Computed values

According to RPBE on rescaled r2SCAN geometries, a freestanding 0.85 nm (110) film of cubic IrAl (space group Pm-3m) (4-monolayer film, J ∥ [001], 300 K) (remark: not checked against measurements) has a ballistic Landauer conductance per width of 9.17 G₀/nm, a ballistic conductance per unit area of 0.829 ×10¹⁵ S/m², a (G_bal/A)/(G_bal/A)_bulk of 2.40 and a conductivity relative to bulk at the same constant relaxation time of 2.10.

According to ωB97M-V//ωB97X-D3(BJ), the gas-phase dissociation MoOCl(NMe2)⁻ → MoCl(NMe2)⁻ + O (remark: not checked against measurements; a ground state's spin is unsure) has a D(0 K) of 6.82 eV.